Relaxed structures from a DFT study of H2 adsorbed on Al-terminated γ-TiAl(110) precovered with 17.5 Al per nm²

They can include metastable forms and reference structures, such as a clean host or a free molecule. Learned potentials proposed many of the starting structures, and made any amorphous part.

A slab (Al72H2Ti36), relaxed in rev-vdW-DF2 with the first 48 atoms held:
110
Lattice="12.1905 0 0 -4.0635 11.2331 0 0 0 27.5" pbc="T T F"
Al 0 1.404 6
Al 4.064 1.404 6
Al 8.127 1.404 6
Al 0 4.212 6
Al 4.064 4.212 6
Al 8.127 4.212 6
Al 0 7.021 6
Al 4.064 7.021 6
Al 8.127 7.021 6
Al 0 9.829 6
Al 4.064 9.829 6
Al 8.127 9.829 6
Ti 2.032 0 7.404
Ti 6.095 0 7.404
Ti 10.159 0 7.404
Ti 2.032 2.808 7.404
Ti 6.095 2.808 7.404
Ti 10.159 2.808 7.404
Ti -2.032 5.617 7.404
Ti 2.032 5.617 7.404
Ti 6.095 5.617 7.404
Ti -2.032 8.425 7.404
Ti 2.032 8.425 7.404
Ti 6.095 8.425 7.404
Al 0 1.404 8.808
Al 4.064 1.404 8.808
Al 8.127 1.404 8.808
Al 0 4.212 8.808
Al 4.064 4.212 8.808
Al 8.127 4.212 8.808
Al 0 7.021 8.808
Al 4.064 7.021 8.808
Al 8.127 7.021 8.808
Al 0 9.829 8.808
Al 4.064 9.829 8.808
Al 8.127 9.829 8.808
Ti 2.032 0 10.212
Ti 6.095 0 10.212
Ti 10.159 0 10.212
Ti 2.032 2.808 10.212
Ti 6.095 2.808 10.212
Ti 10.159 2.808 10.212
Ti -2.032 5.617 10.212
Ti 2.032 5.617 10.212
Ti 6.095 5.617 10.212
Ti -2.032 8.425 10.212
Ti 2.032 8.425 10.212
Ti 6.095 8.425 10.212
Al 0 1.404 11.621
Al 4.064 1.404 11.621
Al 8.127 1.404 11.621
Al 0 4.212 11.621
Al 4.064 4.213 11.621
Al 8.127 4.212 11.621
Al 0 7.021 11.621
Al 4.064 7.021 11.621
Al 8.127 7.021 11.621
Al 0 9.829 11.621
Al 4.064 9.829 11.621
Al 8.127 9.829 11.621
Ti 2.032 0 13.012
Ti 6.096 0 13.012
Ti 10.159 0 13.012
Ti 2.032 2.808 13.012
Ti 6.095 2.808 13.012
Ti 10.159 2.808 13.012
Ti -2.032 5.617 13.011
Ti 2.032 5.617 13.012
Ti 6.095 5.617 13.012
Ti -2.031 8.425 13.011
Ti 2.032 8.425 13.012
Ti 6.095 8.425 13.013
Al 0 1.404 14.417
Al 4.064 1.404 14.416
Al 8.127 1.404 14.417
Al 0 4.212 14.416
Al 4.064 4.213 14.417
Al 8.127 4.213 14.417
Al 0 7.021 14.416
Al 4.064 7.021 14.417
Al 8.127 7.021 14.416
Al 0 9.829 14.416
Al 4.064 9.829 14.417
Al 8.127 9.829 14.417
Al 2.032 0 15.858
Al 6.095 0.001 15.858
Al 10.159 -0.001 15.859
Al 2.032 2.808 15.859
Al 6.095 2.809 15.859
Al 10.159 2.808 15.859
Al -2.031 5.616 15.857
Al 2.031 5.616 15.858
Al 6.095 5.617 15.859
Al -2.031 8.425 15.857
Al 2.031 8.425 15.857
Al 6.095 8.425 15.861
Al 0 1.404 17.327
Al 4.064 1.404 17.327
Al 8.127 1.404 17.328
Al 0 4.212 17.327
Al 4.063 4.213 17.328
Al 8.128 4.213 17.328
Al 0 7.021 17.327
Al 4.06 7.02 17.325
Al 8.131 7.02 17.326
Al 0 9.829 17.327
Al 4.061 9.829 17.327
Al 8.129 9.829 17.327
H 5.909 8.113 20.474
H 6.146 7.972 21.173

A slab (Al72H2Ti36), relaxed in rev-vdW-DF2 with the first 48 atoms held:
110
Lattice="12.1905 0 0 -4.0635 11.2331 0 0 0 27.5" pbc="T T F"
Al 0 1.404 6
Al 4.064 1.404 6
Al 8.127 1.404 6
Al 0 4.212 6
Al 4.064 4.212 6
Al 8.127 4.212 6
Al 0 7.021 6
Al 4.064 7.021 6
Al 8.127 7.021 6
Al 0 9.829 6
Al 4.064 9.829 6
Al 8.127 9.829 6
Ti 2.032 0 7.404
Ti 6.095 0 7.404
Ti 10.159 0 7.404
Ti 2.032 2.808 7.404
Ti 6.095 2.808 7.404
Ti 10.159 2.808 7.404
Ti -2.032 5.617 7.404
Ti 2.032 5.617 7.404
Ti 6.095 5.617 7.404
Ti -2.032 8.425 7.404
Ti 2.032 8.425 7.404
Ti 6.095 8.425 7.404
Al 0 1.404 8.808
Al 4.064 1.404 8.808
Al 8.127 1.404 8.808
Al 0 4.212 8.808
Al 4.064 4.212 8.808
Al 8.127 4.212 8.808
Al 0 7.021 8.808
Al 4.064 7.021 8.808
Al 8.127 7.021 8.808
Al 0 9.829 8.808
Al 4.064 9.829 8.808
Al 8.127 9.829 8.808
Ti 2.032 0 10.212
Ti 6.095 0 10.212
Ti 10.159 0 10.212
Ti 2.032 2.808 10.212
Ti 6.095 2.808 10.212
Ti 10.159 2.808 10.212
Ti -2.032 5.617 10.212
Ti 2.032 5.617 10.212
Ti 6.095 5.617 10.212
Ti -2.032 8.425 10.212
Ti 2.032 8.425 10.212
Ti 6.095 8.425 10.212
Al 0 1.404 11.621
Al 4.063 1.404 11.621
Al 8.127 1.404 11.621
Al 0 4.212 11.621
Al 4.063 4.212 11.621
Al 8.127 4.212 11.621
Al 0 7.021 11.621
Al 4.064 7.021 11.621
Al 8.127 7.021 11.621
Al 0 9.829 11.621
Al 4.064 9.829 11.621
Al 8.127 9.829 11.621
Ti 2.032 0 13.012
Ti 6.095 0 13.012
Ti 10.159 0 13.012
Ti 2.032 2.808 13.013
Ti 6.095 2.808 13.011
Ti 10.159 2.808 13.011
Ti -2.032 5.617 13.011
Ti 2.032 5.617 13.012
Ti 6.095 5.617 13.012
Ti -2.032 8.425 13.012
Ti 2.032 8.425 13.012
Ti 6.095 8.425 13.012
Al 0 1.404 14.417
Al 4.064 1.404 14.417
Al 8.127 1.404 14.416
Al 0 4.212 14.416
Al 4.064 4.212 14.417
Al 8.127 4.212 14.416
Al 0 7.021 14.417
Al 4.064 7.02 14.417
Al 8.127 7.021 14.416
Al 0 9.829 14.417
Al 4.063 9.829 14.417
Al 8.127 9.829 14.417
Al 2.032 0.001 15.859
Al 6.095 -0.001 15.858
Al 10.159 -0.001 15.858
Al 2.032 2.808 15.861
Al 6.096 2.808 15.858
Al 10.158 2.808 15.857
Al -2.033 5.617 15.857
Al 2.032 5.616 15.86
Al 6.096 5.617 15.858
Al -2.032 8.425 15.859
Al 2.032 8.424 15.859
Al 6.095 8.425 15.859
Al -0.003 1.404 17.327
Al 4.066 1.404 17.328
Al 8.127 1.404 17.327
Al -0.004 4.213 17.325
Al 4.067 4.212 17.326
Al 8.127 4.212 17.327
Al -0.001 7.02 17.328
Al 4.064 7.02 17.328
Al 8.127 7.021 17.327
Al 0 9.829 17.328
Al 4.064 9.829 17.327
Al 8.127 9.829 17.327
H 1.762 3.127 20.466
H 2.012 3.295 21.154

A slab (Al72H2Ti36), relaxed in rev-vdW-DF2 with the first 48 atoms held:
110
Lattice="12.1905 0 0 -4.0635 11.2331 0 0 0 27.5" pbc="T T F"
Al 0 1.404 6
Al 4.064 1.404 6
Al 8.127 1.404 6
Al 0 4.212 6
Al 4.064 4.212 6
Al 8.127 4.212 6
Al 0 7.021 6
Al 4.064 7.021 6
Al 8.127 7.021 6
Al 0 9.829 6
Al 4.064 9.829 6
Al 8.127 9.829 6
Ti 2.032 0 7.404
Ti 6.095 0 7.404
Ti 10.159 0 7.404
Ti 2.032 2.808 7.404
Ti 6.095 2.808 7.404
Ti 10.159 2.808 7.404
Ti -2.032 5.617 7.404
Ti 2.032 5.617 7.404
Ti 6.095 5.617 7.404
Ti -2.032 8.425 7.404
Ti 2.032 8.425 7.404
Ti 6.095 8.425 7.404
Al 0 1.404 8.808
Al 4.064 1.404 8.808
Al 8.127 1.404 8.808
Al 0 4.212 8.808
Al 4.064 4.212 8.808
Al 8.127 4.212 8.808
Al 0 7.021 8.808
Al 4.064 7.021 8.808
Al 8.127 7.021 8.808
Al 0 9.829 8.808
Al 4.064 9.829 8.808
Al 8.127 9.829 8.808
Ti 2.032 0 10.212
Ti 6.095 0 10.212
Ti 10.159 0 10.212
Ti 2.032 2.808 10.212
Ti 6.095 2.808 10.212
Ti 10.159 2.808 10.212
Ti -2.032 5.617 10.212
Ti 2.032 5.617 10.212
Ti 6.095 5.617 10.212
Ti -2.032 8.425 10.212
Ti 2.032 8.425 10.212
Ti 6.095 8.425 10.212
Al 0 1.404 11.621
Al 4.064 1.405 11.621
Al 8.127 1.405 11.621
Al 0 4.213 11.621
Al 4.064 4.213 11.621
Al 8.127 4.213 11.621
Al 0 7.021 11.621
Al 4.064 7.021 11.621
Al 8.127 7.021 11.621
Al 0 9.829 11.621
Al 4.064 9.829 11.621
Al 8.127 9.829 11.621
Ti 2.032 0.001 13.012
Ti 6.095 0.001 13.012
Ti 10.159 0.001 13.012
Ti 2.032 2.809 13.012
Ti 6.095 2.809 13.012
Ti 10.159 2.809 13.011
Ti -2.031 5.617 13.011
Ti 2.032 5.617 13.011
Ti 6.095 5.617 13.013
Ti -2.032 8.426 13.011
Ti 2.032 8.425 13.012
Ti 6.095 8.425 13.012
Al 0 1.405 14.416
Al 4.064 1.405 14.417
Al 8.127 1.405 14.417
Al 0 4.213 14.416
Al 4.064 4.213 14.417
Al 8.127 4.213 14.416
Al 0 7.021 14.416
Al 4.064 7.021 14.417
Al 8.127 7.021 14.417
Al 0 9.83 14.416
Al 4.064 9.829 14.417
Al 8.127 9.829 14.416
Al 2.032 0 15.858
Al 6.095 0.001 15.859
Al 10.159 0 15.859
Al 2.031 2.808 15.858
Al 6.095 2.809 15.859
Al 10.159 2.809 15.858
Al -2.031 5.617 15.857
Al 2.031 5.617 15.857
Al 6.095 5.617 15.861
Al -2.031 8.425 15.857
Al 2.031 8.426 15.858
Al 6.095 8.425 15.859
Al 0 1.405 17.327
Al 4.063 1.404 17.327
Al 8.128 1.405 17.328
Al 0 4.213 17.327
Al 4.061 4.212 17.327
Al 8.13 4.213 17.327
Al 0 7.021 17.327
Al 4.06 7.021 17.326
Al 8.13 7.021 17.326
Al 0 9.829 17.327
Al 4.063 9.829 17.327
Al 8.127 9.829 17.327
H 5.93 5.734 20.49
H 6.14 5.526 21.181

A slab (Al72H2Ti36), relaxed in rev-vdW-DF2 with the first 48 atoms held:
110
Lattice="12.1905 0 0 -4.0635 11.2331 0 0 0 27.5" pbc="T T F"
Al 0 1.404 6
Al 4.064 1.404 6
Al 8.127 1.404 6
Al 0 4.212 6
Al 4.064 4.212 6
Al 8.127 4.212 6
Al 0 7.021 6
Al 4.064 7.021 6
Al 8.127 7.021 6
Al 0 9.829 6
Al 4.064 9.829 6
Al 8.127 9.829 6
Ti 2.032 0 7.404
Ti 6.095 0 7.404
Ti 10.159 0 7.404
Ti 2.032 2.808 7.404
Ti 6.095 2.808 7.404
Ti 10.159 2.808 7.404
Ti -2.032 5.617 7.404
Ti 2.032 5.617 7.404
Ti 6.095 5.617 7.404
Ti -2.032 8.425 7.404
Ti 2.032 8.425 7.404
Ti 6.095 8.425 7.404
Al 0 1.404 8.808
Al 4.064 1.404 8.808
Al 8.127 1.404 8.808
Al 0 4.212 8.808
Al 4.064 4.212 8.808
Al 8.127 4.212 8.808
Al 0 7.021 8.808
Al 4.064 7.021 8.808
Al 8.127 7.021 8.808
Al 0 9.829 8.808
Al 4.064 9.829 8.808
Al 8.127 9.829 8.808
Ti 2.032 0 10.212
Ti 6.095 0 10.212
Ti 10.159 0 10.212
Ti 2.032 2.808 10.212
Ti 6.095 2.808 10.212
Ti 10.159 2.808 10.212
Ti -2.032 5.617 10.212
Ti 2.032 5.617 10.212
Ti 6.095 5.617 10.212
Ti -2.032 8.425 10.212
Ti 2.032 8.425 10.212
Ti 6.095 8.425 10.212
Al 0 1.404 11.621
Al 4.063 1.404 11.621
Al 8.127 1.404 11.621
Al 0 4.212 11.621
Al 4.064 4.212 11.621
Al 8.127 4.212 11.621
Al 0 7.021 11.621
Al 4.064 7.021 11.621
Al 8.127 7.02 11.621
Al 0 9.829 11.621
Al 4.064 9.829 11.621
Al 8.127 9.829 11.621
Ti 2.032 0 13.012
Ti 6.095 0 13.012
Ti 10.159 0 13.012
Ti 2.032 2.808 13.012
Ti 6.095 2.808 13.012
Ti 10.159 2.808 13.012
Ti -2.032 5.616 13.013
Ti 2.032 5.616 13.012
Ti 6.095 5.616 13.011
Ti -2.032 8.425 13.012
Ti 2.032 8.425 13.012
Ti 6.095 8.425 13.012
Al 0 1.404 14.417
Al 4.064 1.404 14.416
Al 8.127 1.404 14.417
Al 0 4.212 14.416
Al 4.064 4.212 14.416
Al 8.127 4.212 14.416
Al 0 7.02 14.417
Al 4.064 7.021 14.416
Al 8.127 7.02 14.417
Al 0 9.829 14.417
Al 4.064 9.829 14.416
Al 8.127 9.829 14.417
Al 2.032 -0.001 15.859
Al 6.095 0 15.859
Al 10.159 0 15.859
Al 2.033 2.807 15.857
Al 6.095 2.808 15.857
Al 10.159 2.808 15.859
Al -2.032 5.616 15.861
Al 2.033 5.616 15.857
Al 6.094 5.616 15.857
Al -2.032 8.424 15.859
Al 2.032 8.425 15.858
Al 6.095 8.425 15.858
Al 0 1.404 17.328
Al 4.064 1.404 17.327
Al 8.127 1.404 17.328
Al 0.004 4.211 17.325
Al 4.064 4.212 17.327
Al 8.123 4.212 17.326
Al 0.003 7.02 17.326
Al 4.064 7.02 17.327
Al 8.125 7.02 17.327
Al 0 9.828 17.328
Al 4.064 9.829 17.327
Al 8.127 9.828 17.328
H -1.841 5.359 20.438
H 10.166 5.292 21.163
